Calculated properties

r²SCAN+rVV10 gives C10H7ClN4 (space group P-1) an electron mass (at 14° from b) of 3.0 m_e, an electron mass (at 7° from [10−1]) of 5.2 m_e and an electron mass (at 14° from [1−11]) of 12 m_e.
r2SCAN predicts that orthorhombic CaFeOSe (space group Pnma) has an electron mass (along a) of 2.5 m_e, an electron mass (along b) of 3.7 m_e and an electron mass (along c) of 7.9 m_e.
r²SCAN+rVV10 gives monoclinic CdPaBr6 (space group C2/m) an electron mass (at 4° from [10−1]) of 1.2 m_e, an electron mass (at 4° from [101]) of 1.7 m_e and an electron mass (along b) of 6.5 m_e.
r2SCAN gives orthorhombic sodium monouranate (Na2UO4) (space group Cmmm) an electron mass (along c) of 5.5 m_e.
r2SCAN gives Rb2K3OsO6 (space group C2/m) an electron mass (at 4° from a) of 3.0 m_e, an electron mass (at 4° from the normal to the ab plane) of 10 m_e and an electron mass (along b) of 29 m_e.
r2SCAN gives LaGa2AlS6 (space group C2/c) an electron mass (at 2° from the normal to the bc plane) of 0.56 m_e, an electron mass (along b) of 1.5 m_e and an electron mass (at 2° from c) of 1.6 m_e.
r²SCAN+rVV10 gives monoclinic C18H12N2O2Pt (space group P21/c) an electron mass (along b) of 8.1 m_e, an electron mass (at 11° from a) of 8.7 m_e and an electron mass (at 11° from the normal to the ab plane) of 16 m_e.
r2SCAN gives triclinic SrBiO(AsO4) (space group P-1) an electron mass (at 23° from [101]) of 0.59 m_e, an electron mass (at 6° from [11−1]) of 0.72 m_e and an electron mass (at 18° from [1−1−1]) of 1.5 m_e.
r2SCAN gives Cd2Ge3O8 (space group C2/m) an electron mass (at 4° from c) of 0.26 m_e, an electron mass (along b) of 0.27 m_e and an electron mass (at 4° from the normal to the bc plane) of 0.28 m_e.
r²SCAN+rVV10 predicts that orthorhombic Na2LiCdBr5 (space group Cmc21) has an electron mass (along a) of 0.31 m_e, an electron mass (along c) of 0.37 m_e and an electron mass (along b) of 0.39 m_e.
r²SCAN+rVV10 predicts that C7H2Cl3N (space group P21/c) has an electron mass (at 25° from a) of 3.0 m_e, an electron mass (at 9° from [101]) of 10 m_e and an electron mass (along b) of 18 m_e.
r²SCAN+rVV10 predicts that orthorhombic KLa2CuSe4 (space group Cmcm) has an electron mass (along a) of 0.39 m_e, an electron mass (along b) of 0.94 m_e and an electron mass (along c) of 2.7 m_e.
r2SCAN gives monoclinic Bi3AlSb2O11 (space group Pc) an electron mass (along b) of 2.6 m_e, an electron mass (at 10° from c) of 2.6 m_e and an electron mass (at 10° from the normal to the bc plane) of 3.7 m_e.
r²SCAN+rVV10 gives tetragonal copper(I) azide (CuN3) (space group I41/amd) an electron mass (in the ab plane) of 0.81 m_e and an electron mass (along c) of 0.24 m_e.
r2SCAN predicts that trigonal InHfTaO6 (space group P-31c) has an electron mass (in the ab plane) of 0.78 m_e and an electron mass (along c) of 0.99 m_e.
r2SCAN predicts that orthorhombic CaBiTaO5 (space group Pbca) has an electron mass (along c) of 0.62 m_e, an electron mass (along a) of 0.72 m_e and an electron mass (along b) of 1.1 m_e.
r²SCAN+rVV10 gives rhombohedral Rb2HgZrCl6 (space group R-3) an electron mass (in the ab plane) of 2.6 m_e and an electron mass (along c) of 5.0 m_e.
r2SCAN gives orthorhombic ScVCo2Sb2 (space group Pmn21) an electron mass (along c) of 1.4 m_e, an electron mass (along a) of 1.4 m_e and an electron mass (along b) of 6.7 m_e.
r²SCAN+rVV10 predicts that monoclinic Tl2MnZr2Se6 (space group C2/m) has an electron mass (along a) of 0.45 m_e, an electron mass (along b) of 1.8 m_e and an electron mass (normal to the ab plane) of 2.5 m_e.
r2SCAN predicts that monazite-type calcium selenate has an electron mass (normal to the bc plane) of 0.55 m_e, an electron mass (along b) of 0.57 m_e and an electron mass (along c) of 0.62 m_e.
r2SCAN predicts that CaHf15O31 (space group P1) has an electron mass (at 12° from b) of 3.9 m_e, an electron mass (at 17° from c) of 4.8 m_e and an electron mass (at 17° from the normal to the bc plane) of 8.7 m_e.
r2SCAN predicts that Na2Sc2TcO6 (space group C2/m) has an electron mass (along a) of 2.7 m_e and an electron mass (along b) of 3.6 m_e.
r²SCAN+rVV10 gives tetragonal Pb2Cu(OH)2Cl3 (space group I41/acd) an electron mass (in the ab plane) of 0.93 m_e and an electron mass (along c) of 0.64 m_e.
r2SCAN predicts that tetragonal Y2ReO5 (space group I4/m) has an electron mass (in the ab plane) of 1.9 m_e and an electron mass (along c) of 0.62 m_e.